Calculated properties

Formula; Symmetry; Functional; Remark; Total magnetic moment per atom [μB per atom]
calcite CaCO3; R-3c; r²SCAN+rVV10; -; 0.00
BaPb2C2O6F2; R-3m, no. 166; r²SCAN+rVV10; -; 0.00
ZrWO4; P2/c; r²SCAN+rVV10; -; 0.00
tetragonal perovskite TiBaO3; -; HSE06; -; 0.00
IrRu5; P-62m, no. 189; r2SCAN; -; 0.00
HgGeTe; Pnma, no. 62; r²SCAN+rVV10; -; 0.00
Ir5La8Sr; C2/m, no. 12; r2SCAN; -; 0.00
Sn7Cd8PdSb8As8; P1, no. 1; r²SCAN+rVV10; -; 0.00
Ca3Ni4VS8O32; C2/m, no. 12; r²SCAN+U; the magnetic order is undecided; 0.06
AlPd6; R-3m, no. 166; r2SCAN; -; 0.00
ScCa15Sr8Sb16; Cm, no. 8; HSEsol; -; 0.03
Sr2Ga2O5; Pbca; HSE06; -; 0.00
NiMg6O8; Cmmm, no. 65; r2SCAN; -; 0.00
MgCu2O4; I41/amd, no. 141; r²SCAN+U; -; 0.00
SnCdAg2Te4; I-4, no. 82; r²SCAN+rVV10; -; 0.00
SnTi3O8; P-421m, no. 113; r2SCAN; -; 0.00
Sn16CdBe15P32; P-4, no. 81; r2SCAN; -; 0.00
GaAl2P3; P3m1; r2SCAN; -; 0.00
GaLaOSe2; Pca21, no. 29; r²SCAN+rVV10; -; 0.00
La2Ag3Ga5; P-4m2; PBEsol; -; 0.00
InAg2Te3; Cc, no. 9; r2SCAN; -; 0.00
Sn5Ag6Dy3; Immm, no. 71; r²SCAN+rVV10; 4f moments left out; 0.00
TiFeO3; R3c, no. 161; HSE06; the magnetic order is undecided; 0.00
In16CrTi47; Cm, no. 8; r2SCAN; -; 0.03
La5AlTe4; I4/m; r²SCAN+rVV10; -; 0.00
NiAs-type ZrTe; P63/mmc; r2SCAN; -; 0.00
InCuI4; I-4, no. 82; r²SCAN+rVV10; -; 0.00
MoTe7S8O32; P1; r2SCAN; the magnetic order is undecided; 0.04
HfTe5; Cmcm, no. 63; r²SCAN+D4; -; 0.00
Pd7Se2; P21/c, no. 14; PBEsol; -; 0.00
ZrBa6O8; Fm-3m, no. 225; HSE06; -; 0.00
Sn3Se3S; P21/m; r²SCAN+rVV10; -; 0.00